DFT results

Q: What does DFT-r2SCAN give for As4 Hf1 Pd4 Ti1 Zr1 [Pm, monoclinic] (remark: metallic, and in good metals electrons carry most of the heat)?
A: The Pugh's ratio B/G is 2.53, the speed of sound (longitudinal) is 4.83 km s⁻¹, the transverse speed of sound is 2.46 km s⁻¹, the average speed of sound is 2.75 km s⁻¹, the Debye temperature TD is 315 K and the lower limit of lattice thermal conductivity is 0.80 W/mK.

Q: What does DFT-r2SCAN give for FePtCu [P21/m]?
A: The 11 component of the elastic stiffness tensor in Voigt notation is 299 GPa, the 12 component of the elastic stiffness tensor in Voigt notation is 130 GPa, the 13 component of the elastic stiffness tensor in Voigt notation is 171 GPa, the 22 component of the elastic stiffness tensor in Voigt notation is 300 GPa, the 23 component of the elastic stiffness tensor in Voigt notation is 104 GPa and the 33 component of the elastic stiffness tensor in Voigt notation is 286 GPa.

Q: What does DFT-r2SCAN give for the 119Sn Mössbauer spectrum of Hf1 Nb6 Sn6 [P6/mmm, hexagonal]?
A: The site-averaged isomer shift δIS (CaSnO₃ or SnO₂ reference) is 1.78 mm/s.

Q: What does r²SCAN+U give for B1 Fe1 H2 O6 P1 [P3₂21, trigonal]?
A: The convex hull distance ΔE_hull is 0.0 meV per atom and the mass density is 3.13 g/cm3.

Q: What does DFT-r2SCAN give for V3Au2 [I4/mmm]?
A: The V 3d contribution to N(EF) in states per eV per V atom is 0.82 and the Au 5d contribution to N(EF) in states per eV per Au atom is 0.095.

Q: What does DFT-r2SCAN give for Rb3AcF7 [Cm]?
A: The absolute value of the spin moment μS at the F site (SOC included) is 0.12 μ_B and the net spin magnetic moment including spin–orbit interaction is 0.96 μB per formula unit.

Task: estimate the DFT-r2SCAN result for Al5 Ti3 [Pmmm, orthorhombic].
Answer: imaginary part of the interband dielectric function at 0.5 eV 56, imaginary part of the interband dielectric function at 0.75 eV 40, imaginary part of the interband dielectric function at 1 eV 30, imaginary part of the interband dielectric function at 1.25 eV 30, imaginary part of the interband dielectric function at 1.5 eV 25 and imaginary part of the interband dielectric function at 2 eV 20

Q: What does DFT-r2SCAN give for As2 Ga1 Na2 [C2/m, monoclinic]?
A: The CIELAB lightness is 65, the CIELAB a* is -2, the yellowness (b*) is -4 and the metric chroma C*ab is 4.

Task: estimate the DFT-r2SCAN result for Ag4 Mo5 O17 [P1̄, triclinic].
Answer: electron DOS effective mass 4.8 m₀, conduction band effective density of states Nc at room temperature 2.6e+20 cm^-3, CB1–CB2 separation 0.05 eV, hole effective mass 2.9 m₀, hole density-of-states effective mass 4.6 m₀ and Nv at room temperature 2.5e+20 cm^-3

Task: estimate the DFT-r2SCAN result for As4 Hf1 Mg1 Sc2 [P2/m, monoclinic].
Answer: worst-axis resistivity scaling figure of merit ρ0 × λ 65.2 ×10⁻¹⁶ Ω m²

Task: estimate the DFT-r2SCAN result for B1 Pt2 Rh4 Sn2 [I4/mmm, tetragonal].
Answer: imaginary part of the interband dielectric function at 3 eV 15 and imaginary part of the interband dielectric function at 5 eV 9.0

Q: What does DFT-r2SCAN give for Nb1 Pd1 Ti1 [P4/nmm, tetragonal]?
A: The plasma energy is 4.05 eV, the Fermi-surface rms average of vF is 3.28 ×10⁵ m/s, the electrical resistivity times electron MFP is 11.0 ×10⁻¹⁶ Ω m², the minimum plasma energy ħω_p is 3.22 eV, the plasma frequency along the direction where it is highest is 4.41 eV and the figure of merit ρλ along the optimal transport axis is 9.56 ×10⁻¹⁶ Ω m².

Task: estimate the r²SCAN shifted to the HSE06 gap result for Am1 F6 Na1 Rb2 [I4/m, tetragonal].
Answer: no(589 nm) 1.46 and refractive index n in the crystallographic c direction at λ = 589 nm 1.45

Q: What does r²SCAN+rVV10 give for As6 Ba1 Sr2 [Cmmm, orthorhombic]?
A: The abs(CQ) for Sr is 24.6 MHz and the highest Sr NQR frequency is 4.05 MHz.

Q: What does DFT-r2SCAN give for Ta3Nb4W4 [C2/m]?
A: The Ta 5d contribution to N(EF) in states per eV per Ta atom is 0.91, the Nb 4d contribution to N(EF) in states per eV per Nb atom is 0.87 and the W 5d contribution to N(EF) in states per eV per W atom is 0.58.

Task: estimate the DFT-r2SCAN result for Y3ScAu4 [P4/mmm].
Answer: imaginary part of the interband dielectric function at 3 eV 7.0 and imaginary part of the interband dielectric function at 5 eV 6.6